Simulation summary

## In2Ga2P3As (Pmm2), +2% uniaxial strain along [100]
PET-OMAD-S (machine-learned potential) results
volume per atom: 23.5 A^3/atom

## Ba2LaTaO6 (R-3)
DFT (PBEsol) results
electron effective mass: 0.80 mₑ

## rhombohedral VZrC2 (R-3m), on the lattice of ZrTaC2
DFT-LDA results
N(E) within ~0.2 eV of EF: 0.510 states/eV per atom
average vF: 3.593 10⁵ m/s

## SiC7 (P-43m)
DFT-LDA results
volume per atom: 6.7 A^3/atom

## monoclinic Mo2WNbS8 (Cm), -1.2% uniaxial strain along [010]
GFN1-xTB (tight binding) results
E(ε) − E(0): 1.142 meV atom⁻¹
applied uniaxial stress (σ > 0 for tension): -1.856 GPa

## rhombohedral Zr2HgCdS6 (R32), +1.6% biaxial strain in the (0001) plane
DFT-LDA results
remark: doubtful
orientationally averaged effective hole mass (harmonic average): 0.372 mₑ

## trigonal NbHfN2 (P-3m1), on the lattice of HfZrN2
DFT (r2SCAN) results
mean nearest-neighbour distance: 2.263 Å
average Nb-site bond length (6 nearest neighbors): 2.275 Å

## trigonal Mo2W3HfN6 (P-3m1), at 8 GPa
DFT (r2SCAN) results
N(E) within ~0.4 eV of EF: 0.364 states/eV per atom